First-principles data

compound & symmetry & case & method & result \\
\hline
MgPd$_{3}$Ag$_{2}$ & P$\bar{3}$m1, #164 & - & PET-OMat-S (machine-learned potential) & lowest optical phonon at the zone centre (negative if imaginary) 82.52 cm⁻¹ \\
Sc2Au4ZnGa & P4/mmm & - & PBEsol & lowest optical phonon at the zone centre (negative if imaginary) 17.38 cm⁻¹ \\
ordered Mg$_{0.25}$Cd$_{0.25}$Zn$_{0.5}$S & Amm2, #38 & - & r2SCAN & lowest optical phonon at the zone centre (negative if imaginary) 55.19 cm⁻¹; mean electronic relative permittivity 4.995; long-wavelength refractive index (mean over directions) 2.235 \\
BaPdGe$_{3}$ & I4mm, #107 & P = 1 GPa & HSE06 & lowest optical phonon at the zone centre (negative if imaginary) 99.92 cm⁻¹ \\